Simulation summary

With r²SCAN, we obtain for an Al substitutional on N (Al_{N}) in Ta₂N (space group P-31m) (most stable of the symmetry-inequivalent sites) a Bader charge on Al of 0.60 e, a magnetic moment on the Al atom of 0.0 μB, a defect relaxation volume of 15.9 Å^3 and a shortest Al-Ta interatomic distance of 2.40 Å.

With ωB97M-V/SMD//B3LYP-D4, we obtain for the third transition state in the aqueous cleavage of the Si-O bond of Si(OH)3-OAl(OH)2(H2O) (a cluster model of a silicate of Al) by water (helped by H3PO4) (3 further explicit waters, etchant at 1 mol/L, associative path; at this point: H transfer) a Wiberg bond index of the Si–O bond to the leaving group of 0.40, an IAO-derived charge of the silicon center of 1.89 e and an IAO charge on the leaving O of -0.86 e.

Calculations on gaseous B(nPr)3 with PBE0-D3(BJ) yield a total dipole moment of 0.30 D, an ε_HOMO of -7.77 eV, a calculated energy difference between the LUMO and the HOMO of 7.46 eV, a zero-point correction of 749.5 kJ/mol, a S⦵(298 K) of 485 J/(mol K) and a wavenumber of the strongest IR-active mode in the harmonic approximation of 3109 1/cm.

Calculations on a surface Mo atom (bonded to 10 Mo, and to Cl of the adsorbate; level with the adsorbate-free surface's top heavy atom; one of 4 alike) beside reacted SiCl2 (split into Si (on Mo) and 2 × Cl (on Mo)) on Mo(110) (clean surface) (surface concentration Γ = 0.89 nm⁻²) with RPBE ΔSCF on r2SCAN+rVV10 geometries (remark: its lab check passed, but had no case like this; other products may be lower) yield a Mo 3d5/2 core-level binding energy (CLBE, Fermi-level reference, aligned to one measured peak) of 227.72 eV and a Mo 3d5/2 binding energy shift relative to the substrate peak of -0.18 eV.

Calculations on one CH4 molecule in non-crystalline SiCN hydrogenated to 21 at.% H (cell formula Si₄₆N₃₂C₂₆H₂₈) (at the bottleneck of one cell, ring of 8 Si, 4 C and 4 N atoms, centered 1.51 Å from the nearest atom of the unperturbed glass, shortest contact H–H 1.81 Å) with r2SCAN+rVV10 (remark: the glass is a bond-switching model; for the intact gas, which may also react with the glass) yield a hop length of 5.3 Å, a largest net host-atom displacement for the hop across the barrier of 0.8 Å, a ΔE‡ for that one hop from the shallower to the deeper site (coarser settings) of 0.27 eV and a single-hop migration barrier from the deeper site (coarser settings) of 2.87 eV.

Calculations on wurtzite-structure GaN with 41.7% of its cation sites occupied by In (no applied stress, one SQS realization with cell contents Ga₂₈In₂₀N₄₈) with PBEsol (remark: not checked against measurements) yield a cell length a of 3.328 Å and a c-axis lattice constant of 5.404 Å.

Calculations on a pair made of a missing Si atom and a H interstitial (v_{Si}–Hᵢ) in Si₂N₂O (space group Cmc2₁) (charge -2, spin 1/2, about C1 symmetry, nucleus: Si with 1 O at 1.62 Å and 3 N at 1.69 to 1.75 Å, 1.69 Å from the atom with the most spin) with HSE06 (remark: the isotropic part lacks core polarization) yield a ²⁹Si principal hyperfine coupling constant (smallest in magnitude) of 31.5 MHz, an intermediate-magnitude principal value of the ²⁹Si hyperfine tensor of 36.8 MHz and a largest-magnitude principal component of A(²⁹Si) of 37.9 MHz.

Calculations on the SiCl₂N(C(CH₃)(NCH₃))(CH₃) fragment on the CoSi₂(111) surface terminated by Si with rev-vdW-DF2 yield a length of the longest Si-Cl bond within the adsorbed species of 2.13 Å.

Calculations on the vacancy left by a missing Si atom in the Si-terminated (111) surface of C54 TiSi₂ (top atoms shifted to the lowest form found in the cut's own cell, with a the shortest axis and c the longest) with r²SCAN (remark: not checked against measurements; its lowest form is 2 × Si vacancy plus Si adatom; a lower path may exist; a lower form of the defect may exist; the path runs obliquely to this direction) yield a Vineyard frequency prefactor, hop along [-110] of 100 THz and an absolute value of the imaginary vibrational frequency at the transition state, along [-110] of 3.2 THz.

Calculations on interstitial H (charge 0; as H on metal; nearest metals Zn at 1.7 Å, Zn at 2.0 Å, In at 3.1 Å, Ga at 3.1 Å and Zn at 3.3 Å) in In-Ga-Zn oxide (amorphous, 2:1:2 metal atomic ratio) with HSE06 on r2SCAN geometries (remark: not checked against measurements; a learned potential made the glass; the structure isn't a minimum in HSE06; this form is never the stable one in HSE06) yield a square root of the second central moment of the full EPR spectrum due to In, Ga and H hyperfine interactions of 16.8 mT, a standard deviation of the full EPR spectrum due to In, Ga and H hyperfine splittings excluding the largest-contributing nucleus of 7.5 mT and a spin participation number divided by the number of atoms in the cell (N ≈ 160) of 0.034.

Calculations on the reaction Si3H8(g) → Si3H7* + H* (dissociative adsorption) at two bonded surface atoms (bare Si and bare Si) on otherwise H-covered Si(110) (1.25 nm² cell) with HSE06-D3(BJ)//r2SCAN+rVV10 with a ωB97M-V cluster correction (remark: not checked against measurements) yield an initial-state adsorption energy ΔE_ads (negative if energetically favourable) of -0.72 eV and an E(product) − E(separated reactants) of -2.56 eV.

With HSE06 + Boltzmann transport with a constant mean free path, we obtain for YIrSi₃ (space group I4mm) (geometry optimized at the r²SCAN level) (remark: the same calculation in r2SCAN missed its lab check) a weak-field ordinary Hall coefficient at 295 K with the magnetic field along the a axis of 0.442 ×10⁻¹⁰ m³/C, a normal Hall coefficient at 295 K in a weak magnetic field parallel to c (negative for n-type conduction) of 1.95 ×10⁻¹⁰ m³/C and an orientationally averaged weak-field ordinary Hall coefficient at 295 K of 0.943 ×10⁻¹⁰ m³/C.